Q: What does HSEsol give for a sheet of Bi2Sb2Se3Te3 (remark: doubtful)?
A: The IP is 6.0 eV.

Task: estimate the revTPSS result for a neutral vacancy on the Si sublattice (V_Si) in Mg2GeSiN4 [I-4] (40-atom cell).
Answer: M_tot per cell 4 μB and largest atomic spin magnetic moment 0.554 μB

Task: estimate the DFT (PBEsol) result for fcc Ru.
Answer: DOS within ~0.4 eV of EF 1.009 states/eV per atom

Task: estimate the DFT (PBEsol) result for In3P2As [P-3m1].
Answer: unit cell dimension a 3.899 Å and c lattice constant 9.618 Å

Task: estimate the r²SCAN+rVV10 result for In4AlGaN6 [Cm].
Answer: directional harmonic mean hole mass ⟨1/mh*⟩⁻¹ 0.275 mₑ and excess enthalpy over a mechanical mixture of Cmc21 In2GaN3 and Cmc21 In2AlN3 0.983 meV atom⁻¹

Task: estimate the BLYP result for the hexagonal CrSi2 (0001) surface (10.6 Å film) (remark: doubtful: it includes the strain energy of another functional's geometry).
Answer: E_surf 1.2 J m-2

Q: What does DFT (r2SCAN) give for AlIn3Ga2Te4S4 [Pm] (remark: doubtful)?
A: The DOS within ~0.4 eV of EF is 0.119 states/eV per atom.

Q: What does DFT (r2SCAN) give for the (010) surface of FeB-type LaSi [Pnma] (4.0 Å film)?
A: The IP is 2.6 eV.

Q: What does PET-MAD-S 1.6 (machine-learned potential) give for the (010) surface of HfTiO4 [P21/m] (5.8 Å film)?
A: The E_surf is 0.5 J m-2.

Task: estimate the DFT (PBE) result for the rutile GeO2 (110) surface [P42/mnm] (9.5 Å film).
Answer: IP 7.6 eV

Task: estimate the DFT (PBEsol) result for the ScAlO3 (11-20) surface [R3c] (10.1 Å film).
Answer: E_surf 1.6 J m-2

Task: estimate the DFT-LDA result for the InAl2P3 (100) surface [Imm2] (5.9 Å film).
Answer: electron affinity χ 5.1 eV

Q: What does DFT-LDA give for a 2D sheet of TiSnSe4 [P2/m] (1 layer)?
A: The DOS within ~0.2 eV of EF is 0.217 states/eV per atom.

Q: What does DFT (PBE) give for a neutral vacancy on the As sublattice (V_As) in zinc blende GaAs (54-atom cell, As-rich)?
A: The formation energy is 2.8 eV.

Task: estimate the DFT (PBE) result for Si2GeC [P-4m2].
Answer: DOS within ~0.4 eV of EF 0.199 states/eV per atom

Task: estimate the DFT (PBEsol) result for a (11-20) slab of TaB2 (about 9 Å thick, with Mn for the outermost Ta).
Answer: DOS within ~0.2 eV of EF 0.269 states/eV per atom, spin polarization near EF 3.58 % and largest atomic spin magnetic moment 2.515 μB

Q: What does DFT (PBEsol) give for the Ba2AgAuBi2 (11-20) surface [P-6m2] (7.5 Å film) (remark: doubtful)?
A: The DOS within ~0.2 eV of EF is 0.163 states/eV per atom.

Q: What does MACE-MPA-0 (machine-learned potential) give for InGa3AsPSb2 [Cm]?
A: The ΔEf is -0.2 eV atom⁻¹.

Q: What does r²SCAN+rVV10 give for the Ga3AlN3P (010) surface [Cm] (8.3 Å film)?
A: The calculated smallest direct gap is 1.608 eV.

Q: What does DFT (PBEsol) give for a (100) slab of TiGa3 (about 8 Å thick)?
A: The unit cell dimension a is 3.757 Å, the cell parameter along the b axis is 8.699 Å, the mean distance to the closest neighbouring atom is 2.673 Å and the thickness t measured between outermost atomic centres is 5.826 Å.

Task: estimate the HSE06@PBE result for the CdMgSSe (11-20) surface [R3m] (6.2 Å film).
Answer: electron affinity χ 3.4 eV

Q: What does DFT (PBEsol) give for a neutral In-on-Al antisite in CuPt-ordered InAlP2 [R3m] (28-atom cell)?
A: The mean outward relaxation of the nearest neighbours around the defect is 0.140 Å and the displacement d_max of the most displaced host atom is 0.144 Å.

Q: What does DFT (PBE) give for Sc2TaNbN4O2 [Amm2]?
A: The ΔEf is -1.9 eV atom⁻¹.

Q: What does PET-OMAD-S (machine-learned potential) give for Pd2AuAgCu2Sn2 [Pm]?
A: The polycrystalline shear wave velocity is 1.603 km s⁻¹ and the Debye temperature from elastic wave velocities is 213.9 K.

Q: What does DFT (PBE) give for a neutral Te vacancy (next to 3 P) in a sheet of AsPTe3 (30-atom cell) (remark: doubtful: the k-mesh, or the interpolation on it, may be too coarse)?
A: The mean outward relaxation of the nearest neighbours around the defect is 0.114 Å and the displacement d_max of the most displaced host atom is 0.251 Å.

Q: What does DFT (PBE) give for a neutral Si-on-Ti antisite (Si_Ti) in TiSi [Cmmm] (32-atom cell, Ti-rich) (remark: doubtful: it includes the strain energy of another functional's geometry)?
A: The formation energy is 2.3 eV.

Q: What does rev-vdW-DF2 give for a 2D sheet of TaAsCl [R3m] (2 layers) (remark: doubtful)?
A: The vacuum work function is 5.1 eV.

Task: estimate the rev-vdW-DF2 result for GeBi2Te4 [R3m] (remark: doubtful: the gap is so narrow that the bands may be inverted).
Answer: directional harmonic mean hole mass ⟨1/mh*⟩⁻¹ 0.218 mₑ

Q: What does DFT (PBE) give for a substitutional As impurity at the Ge site (As_Ge) in GeSi7 [R3] (1 in 4)?
A: The energy of substitution is 0.1 eV.

Task: estimate the DFT (PBEsol) result for AuCuSn2 [P3m1].
Answer: ΔEf -0.2 eV atom⁻¹

Task: estimate the HSE06@PBE result for the monoclinic HfO2 (010) surface [P21/c] (7.8 Å film).
Answer: IP 5.0 eV

Q: What does PET-OMat-S (machine-learned potential) give for PdCuSi3Ge [R3m]?
A: The volume is 16 A^3/atom.